First-principles data

Crystal	Space group	Case	Functional	Remark	Shortest Cl–La bond length, q = -1 [Å]	off-center distance of the Cl dopant, charge state -1 [Å]
hexagonal La2O3	P-3m1	Cl on O's site, on the 1a site with 6 La + 6 O neighbours at a mean 2.94 Å	DD-RSH-CAM	this charge state isn't settled	2.90	0.00